compound & system & theory & remark & result \\
\hline
amorphous InGaZnO$_{4}$ film surface with an areal OH density of 6.9/nm² & reaction Ru(tmm)(CO)3 → Ru(tmm)(CO)2* + CO (Ru(tmm)(CO)3 = tricarbonyl(trimethylenemethane)ruthenium), 1.16 nm² cell, gas at 10 Pa & transition-state theory on r2SCAN+rVV10 & not checked against measurements; one patch of a glass that a learned potential made; the slab has a lower form; with estimated vibrations & Arrhenius activation energy of desorption of the gaseous product (250 °C) 0.18 eV; log10 of the prefactor of desorption of the gaseous product in s⁻¹ (250 °C) 14.0; log10 of the rate constant of desorption of the gaseous product in s⁻¹ (250 °C) 12.2 \\
molybdenum thermal ALD on the Mo(110) surface by alternating MoCl$_{5}$ and NH$_{3}$ pulses & doses: 10 Pa for 2 s then 100 Pa for 10 s, with 5 s purges & a mean-field microkinetic model on optB88-vdW//rev-vdW-DF2 (worse than guessing on published processes) & this model missed its lab check; no growth of Mo, with solid MoCl2 favoured; that may be false, as this functional puts deposition too far uphill & net Mo growth per cycle (200 °C) 0.00 atoms/nm²; net Mo growth per cycle (300 °C) 0.00 atoms/nm²; net Mo growth per cycle (400 °C) 0.00 atoms/nm² \\